Computed values

| crystal | space group | system | functional | remark | DFT energy gap at the PBEsol level [eV] |
|---|---|---|---|---|---|
| Dy₃BiGe₃S₁₂ | R3c, no. 161 | compare: mixture | DFT (PBEsol) | 4f levels left out | 1.89 |
| titanium aluminum boride Ti₂AlB₂ | P6̄m2, no. 187 | compare: mixture | DFT (PBEsol) | - | 0.00 |
| strontium copper silicide SrCu₃Si | P4/nmm, no. 129 | compare: elements | DFT (PBEsol) | - | 0.00 |
| LiPdH | P4/mmm | compare: mixture | DFT (PBEsol) | - | 0.00 |